Computed values

InAl5Co8Mn2 (space group P2/m, no. 10) was studied in GGA-PBEsol, where its total magnetic moment per atom equals 0.54 μB/atom.

A (11-20)-oriented slab of InAgTi (ca. 9 Å thick) was studied in HSE, where its DOS within ~0.2 eV of EF equals 0.674 states/eV per atom.

Within HISS, the (100) surface of AuAgFr2Cl6 (space group I4/mmm, no. 139) (7.2 Å thick film) is found to have a calculated band-gap energy of 2.97 eV.

CsRbZn2P2 (space group P-3m1) was studied in r2SCAN+D3(BJ)-ATM, where its atomic volume equals 26.8 Å3/atom.

Within GGA-PBEsol, the (10-10) surface of ZnCd2S3 (space group P6_3mc, no. 186) (10.4 Å thick film) is found to have an electron affinity of 4.34 eV.

V(Mg)[0] in Mg4SrGe3 (space group P4/mmm, no. 123) (32-atom simulation cell) was studied in r²SCAN, where its DOS within ~0.4 eV of EF equals 0.202 states/eV per atom.

The (010) surface of MoWLa2C3 (space group Cm, no. 8) (8.5 Å thick film) was studied in r²SCAN, where its surface energy per unit area equals 1.64 J/m^2.

B(Ge) (site 1 of 7) in Sn5Ge7 (space group P3m1, no. 156) (1-in-21 replacement) was studied in LDA (remark: doubtful: it includes the strain energy of another functional's geometry), where its energy of substitution equals 1.58 eV.

Within GGA-PBEsol, Ag2Ni3Rh (space group P1, no. 1) (remark: doubtful: the cells may differ in a second way, such as a distortion that only some of them made, so their differences needn't come from the stated change) is found to have a DOS within ~0.4 eV of EF of 1.322 states/eV per atom, a spin polarization near the Fermi level of -37.89 % and a largest atomic spin magnetic moment of 0.555 Bohr magnetons.

Sr4ZnIn (space group P4/mmm) was studied in SOGGA (remark: doubtful: it includes the strain energy of another functional's geometry), where its formation energy per atom equals -0.18 eV per atom.

Within r²SCAN, the (010) surface of Ga2SSe2 (space group Cm, no. 8) (9.4 Å thick film) is found to have a calculated minimum direct band gap of 2.236 eV.

Within B1WC, CaAlAsO (space group P63mc) is found to have a calculated maximum gap around the Fermi energy of 2.951 eV and a calculated HOMO-LUMO gap of 2.951 eV.